OH-terminated amorphous SiO2 (4.1 OH nm⁻²), Mo(CO)6 adsorbed on a full inhibitor layer of bis(dimethylamino)dimethylsilane (bound by SiMe2(NMe2)2 + H* → SiC4H12N* + C2H7N; 2.1 per nm²), less one molecule per cell,, 1.45 nm² supercell / r2SCAN+rVV10 (remark: not checked against measurements; one patch of a glass that a learned potential made; the reference layer relaxed to a lower form; the slab has a lower form) / E_ads of the molecule (negative = bound): -0.59 eV
amorphous Si3N4 film surface with NH2 and NH site densities of 4.3 and 4.3 nm⁻², respectively, methoxo(methyl)bis(methylcyclopentadienyl)hafnium adsorbed, 1.16 nm² supercell / ωB97M-V//r2SCAN+rVV10 (remark: not checked against measurements; one patch of a glass that a learned potential made; the slab has a lower form) / E_ads of the molecule (negative = bound): -1.17 eV
bare Ru(0001) slab, Hf(NO3)4 adsorbed on a full inhibitor layer of acetic acid (bound by AcOH → C2H3O2* + ½ H2; 7.6 per nm²), 1.57 nm² supercell / rev-vdW-DF2//r2SCAN+rVV10 (remark: not checked against measurements; the adsorbed precursor is ionized, so this holds only at about one per cell) / E_ads of the molecule (negative = bound): -0.84 eV
bare W(110) slab, bis(cyclopentadienyl)dihydridomolybdenum adsorbed on a full inhibitor layer of (dimethylamino)trimethylsilane (bound by SiMe3(NMe2) → SiC5H14N* + ½ H2; 2.0 per nm²), 1.48 nm² supercell / rev-vdW-DF2//r2SCAN+rVV10 (remark: not checked against measurements) / E_ads of the molecule (negative = bound): -0.56 eV
OH-terminated amorphous Al2O3 (7.2 OH nm⁻²), bis(ethylbenzene)molybdenum adsorbed on a full inhibitor layer of bis(dimethylamino)dimethylsilane (bound by SiMe2(NMe2)2 + H* → SiC4H12N* + C2H7N; 1.8 per nm²), 1.11 nm² supercell / r2SCAN+rVV10 (remark: not checked against measurements; crowded by its periodic images; one patch of a glass that a learned potential made; the slab has a lower form) / E_ads of the molecule (negative = bound): -0.83 eV